DFT results

* LaAg8Se6 (R-3, #148): r²SCAN electrons per atom (filled shells, Ag 4d) 9.8, band centre from the Fermi level (filled shells, Ag 4d) -3.70 eV, electrons per atom (filled shells, La 5d) 1.9, electrons per atom (filled shells, La 4f) 0.2, band centre from the Fermi level (filled shells, La 4f) -0.91 eV, electrons per atom (filled shells, Se 4p) 4.7
* CaFe2Cl8 (C2/c, #15): r²SCAN+U+rVV10 electrons per atom (filled shells, Fe 3d) 5.8, band centre from the valence band top (filled shells, Fe 3d) -5.16 eV, electrons per atom (filled shells, Cl 3p) 5.6, band centre from the valence band top (filled shells, Cl 3p) -1.40 eV
* Cs3HfF7 (Cm): r²SCAN electrons per atom (filled shells, Cs 5p) 5.9, band centre from the valence band top (filled shells, Cs 5p) -5.35 eV, electrons per atom (filled shells, Hf 5d) 1.4, band centre from the valence band top (filled shells, Hf 5d) -2.85 eV, electrons per atom (filled shells, F 2p) 5.7, band centre from the valence band top (filled shells, F 2p) -1.79 eV
* Ca2MgZn3Ge4 (P-4m2, #115): r²SCAN electrons per atom (filled shells, Zn 3d) 10, band centre from the Fermi level (filled shells, Zn 3d) -7.88 eV, electrons per atom (filled shells, Ge 4s) 1.7, band centre from the Fermi level (filled shells, Ge 4s) -8.65 eV, electrons per atom (filled shells, Ge 4p) 3.9, band centre from the Fermi level (filled shells, Ge 4p) -2.92 eV
* Pt2Si (P-62m): r²SCAN electrons per atom (filled shells, Pt 5d) 9.0, band centre from the Fermi level (filled shells, Pt 5d) -3.91 eV, electrons per atom (filled shells, Si 3p) 2.8, band centre from the Fermi level (filled shells, Si 3p) -5.29 eV
* K2AgLaBr6 (P2_1/c, #14): r²SCAN+rVV10 electrons per atom (filled shells, K 3p) 6.0, band centre from the valence band top (filled shells, K 3p) -12.42 eV, electrons per atom (filled shells, Ag 4d) 9.9, band centre from the valence band top (filled shells, Ag 4d) -1.78 eV, electrons per atom (filled shells, La 5d) 1.7, electrons per atom (filled shells, La 4f) 0.2
* RaSr2In6O12 (P-6): r²SCAN electrons per atom (filled shells, In 5s) 0.6, band centre from the valence band top (filled shells, In 5s) -4.24 eV, electrons per atom (filled shells, In 5p) 0.8, band centre from the valence band top (filled shells, In 5p) -2.40 eV, electrons per atom (filled shells, O 2p) 5.0, band centre from the valence band top (filled shells, O 2p) -1.46 eV
* V9Mo (C2/m, #12): r²SCAN electrons per atom (filled shells, V 3d) 4.0, band centre from the Fermi level (filled shells, V 3d) -1.45 eV, electrons per atom (filled shells, Mo 4d) 5.5, band centre from the Fermi level (filled shells, Mo 4d) -2.19 eV
* Sr(BrO3)2 (Cc): r²SCAN electrons per atom (filled shells, Br 4p) 2.4, band centre from the valence band top (filled shells, Br 4p) -5.75 eV, electrons per atom (filled shells, O 2p) 4.8, band centre from the valence band top (filled shells, O 2p) -1.95 eV
* CsCmO2 (P6_3/mmc, #194): r²SCAN electrons per atom (filled shells, Cs 5p) 5.9, band centre from the valence band top (filled shells, Cs 5p) -9.00 eV, electrons per atom (filled shells, Cm 6d) 1.2, band centre from the valence band top (filled shells, Cm 6d) -2.81 eV, electrons per atom (filled shells, Cm 5f) 7.1, band centre from the valence band top (filled shells, Cm 5f) -1.23 eV
* La3CeNd2N6 (C2/m, #12): r²SCAN electrons per atom (filled shells, La 5d) 1.5, band centre from the Fermi level (filled shells, La 5d) -2.52 eV, electrons per atom (filled shells, La 4f) 0.2, band centre from the Fermi level (filled shells, La 4f) -2.19 eV, electrons per atom (filled shells, Ce 5d) 1.7, band centre from the Fermi level (filled shells, Ce 5d) -2.72 eV
* rhabdophane-type samarium(III) phosphate (P6_422, #181): r²SCAN electrons per atom (filled shells, Sm 5d) 1.1, band centre from the valence band top (filled shells, Sm 5d) -3.09 eV, electrons per atom (filled shells, P 3p) 1.0, band centre from the valence band top (filled shells, P 3p) -4.76 eV, electrons per atom (filled shells, O 2p) 5.0, band centre from the valence band top (filled shells, O 2p) -2.45 eV